{"compound": "TaPO₅", "space_group": "No. 15", "method": "r2SCAN", "cell length a [angstrom]": 7.451, "cell parameter along the b axis [angstrom]": 7.375, "cell length c [angstrom]": 7.422}
{"compound": "Rb3NaMg4F12", "space_group": "Im-3m", "system": "neutral H interstitial, 40-atom cell, from the pure elements", "method": "MACE-MPA-0 (machine-learned potential)", "formation energy E_f [eV]": 2.76}
{"compound": "PbSi₂Ge₃", "space_group": "No. 119", "system": "(100) surface, 8.2 Å film", "method": "PBE", "work function φ [eV]": 4.55}
{"compound": "SnGeS₂Se₂", "space_group": "No. 6", "system": "atomically thin sheet, 1 layer", "method": "SevenNet-0 (machine-learned potential)", "remark": "doubtful: it includes the strain energy of another functional's geometry", "ΔH_f [eV/atom]": -0.30}
{"compound": "D019 Ti3Ga", "space_group": "P63/mmc", "system": "(0001) surface, 6.9 Å film", "method": "r2SCAN", "work function φ [eV]": 4.13}
{"compound": "Au₂CuSn₃", "space_group": "No. 164", "system": "(101̄0) surface, 7.4 Å film", "method": "r2SCAN", "density of states within about 0.2 eV of the Fermi energy [states/eV per atom]": 0.533}
{"compound": "Cu₂ZnTiSe₄", "space_group": "No. 5", "method": "PBEsol", "cell length a [angstrom]": 7.874, "cell parameter along the b axis [angstrom]": 11.09, "cell length c [angstrom]": 5.568, "ρ [g/cc]": 5.370, "average nearest-neighbor distance [angstrom]": 2.397, "average distance from Ti to its 4 nearest neighbors [angstrom]": 2.413}
{"compound": "AuGe₂", "system": "(311)-oriented film, about 8 Å thick, with Al for the outermost Ge", "method": "PBEsol", "average nearest-neighbor distance [angstrom]": 2.582, "thickness between the outermost atoms [angstrom]": 5.849, "d_NN between a substituted site and the rest of the film [angstrom]": 2.583}